## cesium tetrachloropalladate(II) (Cs2PdCl4) (P4/mmm), neutral Cs-site vacancy (V_Cs), calculated in a cell of 28 atoms
DFT-PBEsol results
average outward displacement of the defect's nearest neighbors: 0.077 Å
largest host-atom relaxation distance: 0.157 Å

## HfZrSi2 (Pmn21), (100) surface, 7.5 Å film
PW91 results
calculated energy band gap: 0.00 eV

## Mo4TeSeS6, sheet
Stillinger-Weber (force field) results
enthalpy of mixing from the two-dimensional end members Mo2SeS3 and Mo2TeS3 of the same structure type: 1.693 meV per atom

## YInN2 (I41/amd)
DFT-PBE results
calculated minimum direct energy gap: 1.278 eV